{"compound": "Y4PdCu3", "space_group": "Pmm2, orthorhombic", "method": "r²SCAN", "small-sphere absorption in water over the 400–700 nm range [μm²/μm³]": 27, "small-sphere absorption in water over the 700–1350 nm range [μm²/μm³]": 5.7}
{"compound": "Li3SmBi2", "space_group": "P-3m1", "method": "r²SCAN", "small-sphere absorption in water over the 400–700 nm range [μm²/μm³]": 11, "small-sphere absorption in water over the 700–1350 nm range [μm²/μm³]": 2.3}
{"compound": "CoRhPt2", "space_group": "Cmmm, orthorhombic", "method": "r²SCAN", "small-sphere absorption in water over the 400–700 nm range [μm²/μm³]": 11, "small-sphere absorption in water over the 700–1350 nm range [μm²/μm³]": 2.5}
{"compound": "Mg3PdAg2", "space_group": "P-3m1, trigonal", "method": "r²SCAN", "small-sphere absorption in water over the 400–700 nm range [μm²/μm³]": 22, "small-sphere absorption in water over the 700–1350 nm range [μm²/μm³]": 1.4}
{"compound": "Sc3Ag3Ge2Si", "space_group": "P-62m", "method": "r²SCAN", "small-sphere absorption in water over the 400–700 nm range [μm²/μm³]": 12, "small-sphere absorption in water over the 700–1350 nm range [μm²/μm³]": 4.4}
{"compound": "Y2MgCo2", "space_group": "P4/mbm, tetragonal", "method": "r²SCAN", "small-sphere absorption in water over the 400–700 nm range [μm²/μm³]": 16, "small-sphere absorption in water over the 700–1350 nm range [μm²/μm³]": 4.7}
{"compound": "Co2NiPtAl4", "space_group": "R-3m, rhombohedral", "method": "r²SCAN", "small-sphere absorption in water over the 400–700 nm range [μm²/μm³]": 16, "small-sphere absorption in water over the 700–1350 nm range [μm²/μm³]": 11}
{"compound": "Y2Cu3Si", "space_group": "Pmm2, orthorhombic", "method": "r²SCAN", "small-sphere absorption in water over the 400–700 nm range [μm²/μm³]": 31, "small-sphere absorption in water over the 700–1350 nm range [μm²/μm³]": 5.5}
{"compound": "InRh2Te3", "space_group": "P-3m1, trigonal", "method": "r²SCAN", "small-sphere absorption in water over the 400–700 nm range [μm²/μm³]": 16, "small-sphere absorption in water over the 700–1350 nm range [μm²/μm³]": 6.2}
{"compound": "La2Rh4CuSb3", "space_group": "P-4m2, tetragonal", "method": "r²SCAN", "small-sphere absorption in water over the 400–700 nm range [μm²/μm³]": 18, "small-sphere absorption in water over the 700–1350 nm range [μm²/μm³]": 6.2}
{"compound": "Mg2TaAl5", "space_group": "I4/mmm", "method": "r²SCAN", "small-sphere absorption in water over the 400–700 nm range [μm²/μm³]": 8.9, "small-sphere absorption in water over the 700–1350 nm range [μm²/μm³]": 3.4}
{"compound": "MgV2Ir3", "space_group": "P4/mmm, tetragonal", "method": "r²SCAN", "small-sphere absorption in water over the 400–700 nm range [μm²/μm³]": 10, "small-sphere absorption in water over the 700–1350 nm range [μm²/μm³]": 3.8}
{"compound": "Y4Mg3Fe", "space_group": "P4/mmm, tetragonal", "method": "r²SCAN", "small-sphere absorption in water over the 400–700 nm range [μm²/μm³]": 20, "small-sphere absorption in water over the 700–1350 nm range [μm²/μm³]": 7.5}
{"compound": "MoNi9In2", "space_group": "P4/mmm, tetragonal", "method": "r²SCAN", "small-sphere absorption in water over the 400–700 nm range [μm²/μm³]": 13, "small-sphere absorption in water over the 700–1350 nm range [μm²/μm³]": 2.8}
{"compound": "Hf3ZrC4", "space_group": "Pm-3m", "method": "r²SCAN", "small-sphere absorption in water over the 400–700 nm range [μm²/μm³]": 17, "small-sphere absorption in water over the 700–1350 nm range [μm²/μm³]": 6.8}
{"compound": "YPt2Si2", "space_group": "I4/mmm, tetragonal", "method": "r²SCAN", "small-sphere absorption in water over the 400–700 nm range [μm²/μm³]": 22, "small-sphere absorption in water over the 700–1350 nm range [μm²/μm³]": 5.8}
{"compound": "hexagonal Ce3Al", "method": "r²SCAN", "small-sphere absorption in water over the 400–700 nm range [μm²/μm³]": 13, "small-sphere absorption in water over the 700–1350 nm range [μm²/μm³]": 3.8}
{"compound": "RhAuZn6", "space_group": "Fmmm, orthorhombic", "method": "r²SCAN", "small-sphere absorption in water over the 400–700 nm range [μm²/μm³]": 15, "small-sphere absorption in water over the 700–1350 nm range [μm²/μm³]": 3.3}
{"compound": "Ba2GeSi2", "space_group": "C2/m, monoclinic", "method": "r²SCAN", "small-sphere absorption in water over the 400–700 nm range [μm²/μm³]": 15, "small-sphere absorption in water over the 700–1350 nm range [μm²/μm³]": 6.6}
{"compound": "Hf3InB", "space_group": "Pm-3m, cubic", "method": "r²SCAN", "small-sphere absorption in water over the 400–700 nm range [μm²/μm³]": 6.6, "small-sphere absorption in water over the 700–1350 nm range [μm²/μm³]": 2.5}
{"compound": "Sc2Mg5Zn", "space_group": "Amm2, orthorhombic", "method": "r²SCAN", "small-sphere absorption in water over the 400–700 nm range [μm²/μm³]": 21, "small-sphere absorption in water over the 700–1350 nm range [μm²/μm³]": 5.2}
{"compound": "Sc2TiSnN", "space_group": "P4/mmm", "method": "r²SCAN", "small-sphere absorption in water over the 400–700 nm range [μm²/μm³]": 16, "small-sphere absorption in water over the 700–1350 nm range [μm²/μm³]": 6.4}
{"compound": "ZnIn", "space_group": "Pm-3m, cubic", "method": "r²SCAN", "small-sphere absorption in water over the 400–700 nm range [μm²/μm³]": 1.2, "small-sphere absorption in water over the 700–1350 nm range [μm²/μm³]": 0.25}
{"compound": "Mg4Pt2AlGe", "space_group": "P-6m2", "method": "r²SCAN", "small-sphere absorption in water over the 400–700 nm range [μm²/μm³]": 16, "small-sphere absorption in water over the 700–1350 nm range [μm²/μm³]": 4.9}
{"compound": "Pt9In2Sb", "space_group": "P4/mmm, tetragonal", "method": "r²SCAN", "small-sphere absorption in water over the 400–700 nm range [μm²/μm³]": 10, "small-sphere absorption in water over the 700–1350 nm range [μm²/μm³]": 2.3}
{"compound": "Rh4Pt4Sn", "space_group": "I4/mmm, tetragonal", "method": "r²SCAN", "small-sphere absorption in water over the 400–700 nm range [μm²/μm³]": 12, "small-sphere absorption in water over the 700–1350 nm range [μm²/μm³]": 2.9}
{"compound": "BaPd6Ga4", "space_group": "P-6m2", "method": "r²SCAN", "small-sphere absorption in water over the 400–700 nm range [μm²/μm³]": 18, "small-sphere absorption in water over the 700–1350 nm range [μm²/μm³]": 5.0}
{"compound": "Ti2Ni4Zn3", "space_group": "C2/m, monoclinic", "method": "r²SCAN", "small-sphere absorption in water over the 400–700 nm range [μm²/μm³]": 11, "small-sphere absorption in water over the 700–1350 nm range [μm²/μm³]": 4.2}
{"compound": "Am2TiO4", "space_group": "I4/mmm, tetragonal", "method": "r2SCAN+U", "small-sphere absorption in water over the 400–700 nm range [μm²/μm³]": 14, "small-sphere absorption in water over the 700–1350 nm range [μm²/μm³]": 12}
{"compound": "BaPtAs2", "space_group": "Cm, monoclinic", "method": "r2SCAN+rVV10", "small-sphere absorption in water over the 400–700 nm range [μm²/μm³]": 12, "small-sphere absorption in water over the 700–1350 nm range [μm²/μm³]": 2.6}
{"compound": "HfTiPd", "space_group": "I4mm", "method": "r²SCAN", "small-sphere absorption in water over the 400–700 nm range [μm²/μm³]": 14, "small-sphere absorption in water over the 700–1350 nm range [μm²/μm³]": 3.9}
{"compound": "BaTi3Bi4", "space_group": "Fmmm, orthorhombic", "method": "r2SCAN+rVV10", "small-sphere absorption in water over the 400–700 nm range [μm²/μm³]": 15, "small-sphere absorption in water over the 700–1350 nm range [μm²/μm³]": 3.5}